- GaSnO3 in P-31m: SevenNet-0 (machine-learned potential) formation energy -1.6 eV per atom
- ZrNi2Si2 in I4/mmm: RPA@r2SCAN (remark: doubtful: it includes the strain energy of another functional's geometry) formation energy -0.7 eV per atom
- Nb₂WVS₈ in #25: r2SCAN-L (remark: doubtful: it includes the strain energy of another functional's geometry) formation energy -1.1 eV per atom
- Ga₃AlPBi₃ in #25: rSCAN (remark: doubtful: it includes the strain energy of another functional's geometry) formation energy -0.1 eV per atom
- Ni₃CuInBi in #187: DFT-PBEsol formation energy 0.1 eV per atom
- RhNi3Cu4 in I4/mmm: MACE-MPA-0 (machine-learned potential) formation energy 0.1 eV per atom
- Ti₂GeN in #194: DFT (r2SCAN) formation energy -1.3 eV per atom
- Ga3AlBP5 in R3m: DFT-PBEsol formation energy -0.3 eV per atom